According to DFT (r2SCAN), Be migration by the interstitial mechanism in NiSi2 in Fm-3m has a Q_B(Be, TS) from Bader charge analysis of 1.56 e, a Be magnetic moment at the saddle point of 0 μ_B, a relaxation volume at the saddle point of 12.6 Å^3, a shortest Be-Si interatomic distance at the saddle point of 2.02 Å and a shortest Be-Ni interatomic distance at the saddle point of 2.13 Å. At the DFT (r2SCAN) level, an interstitial Be in porous organosilicate glass (SiCOH) (methyl:Si ratio 2:3) (q = 0, mean over supercells) (remark: the glass is a bond-switching model; a saddle is unconfirmed) shows a Bader net charge q_B of Be at the top of the migration barrier of 1.72 e, a saddle-point net spin moment for migration of 0.0 μ_B, a distance from Be to its nearest atom at the transition state of migration of 1.38 Å and an E_strain of the glass (transition state of migration) of 7.92 eV.